Calculated properties

HSE06 predicts that a neutral Ge-on-Al antisite in La3RhAl3Ge2 [P31m] (27-atom cell) has a D(E) averaged from about 0.4 eV below to about 0.4 eV above EF of 0.318 states/eV per atom.
rev-vdW-DF2 predicts that a neutral missing Cu atom (v_{Cu}) in AgCu2Zn3 [P4/mmm] (24-atom host supercell) has a D(E) averaged from about 0.4 eV below to about 0.4 eV above EF of 0.260 states/eV per atom.
HSE06 predicts that a neutral missing W atom (Va_{W}) (6-fold site) in V8W5 [R-3m] (52-atom host supercell) has a D(E) averaged from about 0.4 eV below to about 0.4 eV above EF of 0.564 states/eV per atom.
HSE12s predicts that a neutral missing Rh atom (v_{Rh}) (14-fold site) in Al6CoRh3Ru2 [I4/mmm] (24-atom host supercell) has a D(E) averaged from about 0.4 eV below to about 0.4 eV above EF of 0.171 states/eV per atom.
LAK predicts that K2LaRuO6 [Fm-3m] has a D(E) averaged from about 0.4 eV below to about 0.4 eV above EF of 0.498 states/eV per atom.
r²SCAN+D3(BJ)-ATM predicts that Cu2MgO4 [Imma] (remark: doubtful) has a D(E) averaged from about 0.4 eV below to about 0.4 eV above EF of 0.462 states/eV per atom and a largest atomic spin magnetic moment of 0.677 μB.
r²SCAN+rVV10 predicts that Ga substituting for B in Mg2CrRh5B2 [P4/mbm] (1 in 8) (remark: not the ground state) has a D(E) averaged from about 0.4 eV below to about 0.4 eV above EF of 0.472 states/eV per atom, a spin polarisation near the Fermi level of 37.68 %, a total spin magnetic moment of the cell of 10.78 μB and a largest atomic spin magnetic moment of 2.925 μB.
HSE06 predicts that a Mn-on-Fe substitution (Mn_{Fe}) in FeIrPt6 [C2/m] (on 1 of 4 sublattice sites) has a D(E) averaged from about 0.4 eV below to about 0.4 eV above EF of 0.511 states/eV per atom, a spin polarisation near the Fermi level of 5.49 %, a total spin magnetic moment of the cell of 20.74 μB and a largest atomic spin magnetic moment of 4.269 μB.
r2SCAN predicts that a Mn-on-Cr substitution (Mn_{Cr}) in CrTa3W4 [P4/mmm] (on 1 of 4 sublattice sites) has a D(E) averaged from about 0.4 eV below to about 0.4 eV above EF of 0.528 states/eV per atom.
mTASK gives GaIn3P2Sb2 [R3m] a D(E) averaged from about 0.4 eV below to about 0.4 eV above EF of 0.017 states/eV per atom.
r2SCAN gives a Co-on-Al substitution (Co_{Al}) in Cu2Sb-type AlGeMn (on 1 of 8 sublattice sites) a D(E) averaged from about 0.4 eV below to about 0.4 eV above EF of 0.367 states/eV per atom, a spin polarisation near the Fermi level of 14.64 %, a total spin magnetic moment of the cell of 20.11 μB and a largest atomic spin magnetic moment of 2.623 μB.
OFR2 gives a neutral missing Ta atom (v_{Ta}) (site 1 of 3) in CN3Nb2Ta6 [P2/m] (24-atom host supercell) a D(E) averaged from about 0.4 eV below to about 0.4 eV above EF of 0.410 states/eV per atom.
vdW-DF2 predicts that Ca substituting for Zr in Zr4Co7Ge6 [Im-3m] (1 in 8) (remark: doubtful: the average over energy may be far from the value at the Fermi level itself, and can even change the other way) has a D(E) averaged from about 0.4 eV below to about 0.4 eV above EF of 0.535 states/eV per atom.
PBEsol gives a Pt-on-Ir substitution (Pt_{Ir}) in Ir2Ni8Zn [C2/m] (on 1 of 6 sublattice sites) a D(E) averaged from about 0.4 eV below to about 0.4 eV above EF of 1.561 states/eV per atom.
HSE12 predicts that Ni2Si4TaTi [Pmm2] has a D(E) averaged from about 0.4 eV below to about 0.4 eV above EF of 0.400 states/eV per atom and a frequency of the highest optical mode at Γ in the computed cell of 408.7 cm^-1.
PBEsol predicts that neutral antisite Ag on the Bi sublattice (Ag_{Bi}) in Ag2BiPSr2 [P3m1] (24-atom host supercell) has a D(E) averaged from about 0.4 eV below to about 0.4 eV above EF of 0.266 states/eV per atom.